Simulation summary

- rock salt hafnium monocarbide (space group No. 225): r2SCAN + Boltzmann transport with electron-phonon scattering (remark: this method missed its lab check) ρph(295 K) 12.9 μΩ-cm, phonon-limited electron mean free path at 295 K, calculated as ρλ divided by the phonon-limited resistivity 21.6 nm
- bare Ru(0001), S atom (bonded to H and C, and to 2 Ru of the surface) of intact adsorbed MeSH, coverage 0.99 per nm²: r2SCAN ΔSCF on r2SCAN+rVV10 geometries (remark: not checked against measurements; at best metastable, as a reacted form is lower) core-level S 2p3/2 binding-energy shift (relative to S bonded to H and C in gaseous MeSH, after adding the adsorbate-free surface's work function) -0.25 eV, initial-state part of the S 2p3/2 shift (relative to S bonded to H and C in gaseous MeSH, after adding the adsorbate-free surface's work function) 3.32 eV, final-state (screening) part of the S 2p3/2 shift (relative to S bonded to H and C in gaseous MeSH, after adding the adsorbate-free surface's work function) -3.57 eV
- a-InGaZnO₄ at a low density of 4.75 g/cm³, O atom (bonded to 1 In and 3 Zn; 3.09 Å from the defect) at interstitial H (charge -1; as H on metal; nearest metals In at 1.9 Å, In at 1.9 Å, Ga at 3.2 Å, Ga at 3.2 Å and Zn at 3.3 Å): LAK on r2SCAN geometries (remark: such values missed their lab check; a learned potential made the glass; usually not the lowest form at this charge; includes a lasting rearrangement of the glass) NQCC C_Q for ¹⁷O 2.73 MHz
- [CoCl(OH)(H₂O)₃](aq), trigonal bipyramidal, quartet: B3LYP-D4/C-PCM with no outer waters maximum harmonic vibrational wavenumber 3829 cm-1
- orthorhombic ordered Hf₀.₅Zr₀.₅O₂ (space group No. 65), Cr interstitial: DFT-HSE06 (remark: a lower state may be missing; a further charge may be stable; this method missed its lab check) highest stable charge state 4 e, minimum stable charge state 0.00 e
- amorphous indium zinc oxide with an atomic In:Zn ratio of 1:1, 90 O atoms, undefected host, quenched structure no. 3: DFT-r2SCAN (remark: such values missed their lab check; a learned potential made the glass) overall mean magnitude of the ¹⁷O NMR quadrupolar coupling C_Q 2.51 MHz, site-averaged magnitude of the ¹⁷O NMR quadrupolar coupling C_Q (8 sites with 3 metal atoms in the first coordination shell) 3.48 MHz, site-averaged magnitude of the ¹⁷O NMR quadrupolar coupling C_Q (79 sites with 4 metal atoms in the first coordination shell) 2.38 MHz, site-averaged magnitude of the ¹⁷O NMR quadrupolar coupling C_Q (3 sites with 5 metal atoms in the first coordination shell) 3.20 MHz
- hydroxylated monoclinic HfO₂(1̄11) surface bearing 2.3 terminal OH/nm² and 2.3 bridging OH/nm², after 0.8 OH/nm² were substituted by Cl, 1.31 nm² slab cell: HSE06//r2SCAN+rVV10 ΔE_vac vs. the unmodified surface (referenced to the potential deep in the slab) -0.24 eV
- c-boron nitride, antisite B on the N sublattice, lowest-energy structure taken separately for each charge: DFT-HSE06 (remark: it may have changed its form; not checked against measurements) formation energy at -1% strain under [110] uniaxial stress relative to the unstrained crystal, charge state -1, energetically most favourable orientation, Fermi level at the valence band maximum -30 meV
- vacuum-separated ZrO₂ (010) slab containing 6 cation layers and constructed from the monoclinic structure (space group P21/c), 1 HF adsorbed on each surface per 27 Å² cell: r2SCAN+rVV10 (remark: not checked against measurements) eff. coordination no., cation layer 1 from the surface, avg. of both faces 6.1, eff. coordination no., cation layer 2 from the surface, avg. of both faces 6.7, eff. coordination no., cation layer 3 from the surface, avg. of both faces 6.7
- Cu (space group Fm-3m), (557) surface, unreconstructed, vicinal to (111): r2SCAN+rVV10 on rescaled PBEsol geometries (remark: not checked against measurements) surface energy σ 2.0 J/m²; vs measured: Cu (Fm-3m): mean surface energy = 1.725 J/m²
- gas-phase dissociative ionization e⁻ + GeMe(SiH3) → GeMe⁺ + SiH3 + 2 e⁻: ωB97M-V//ωB97X-D3(BJ) (remark: not checked against measurements) thermochemical threshold Eth(0 K) 9.30 eV
- gas-phase dissociation AlCl3(PMe3) → AlCl2(PMe3) + Cl: r2SCAN-D4//ωB97X-D3(BJ) (remark: not checked against measurements) bond dissociation energy (BDE) at 0 K 5.19 eV